## LaGaSbBi [C222₁, No. 20]
DFT-PBEsol results
calculated band gap: 0.00 eV

## SrSbO2Cl [Cmcm], (100) surface, 8.5 Å film
DFT-HSE06 results
calculated band gap: 2.80 eV

## MoSc₃N₄(110) slab [P2/c, No. 13], 7.9 Å film
HSE12 results
calculated band gap: 0.74 eV

## Nb6CN2, (10-10) film, about 9 Å thick (on the ordered crystal's own axes), with Ti for the outermost Nb
DFT-PBEsol results
calculated band gap: 0.00 eV

## AuSrSbSe₃(010) slab [P2₁/m, No. 11], 6.0 Å film
DFT-HSE06 results
calculated band gap: 1.40 eV

## TlHgYMg [Imm2, No. 44]
DFT-HSE06 results
calculated band gap: 0.00 eV

## CdAg₂SiSe₂Te₂(110) slab [Fmm2, No. 42], 15.1 Å film
HISS results
calculated band gap: 2.10 eV

## CsAuSe3 [C2/c], (100) surface, 9.1 Å film
DFT-r2SCAN results
calculated band gap: 1.45 eV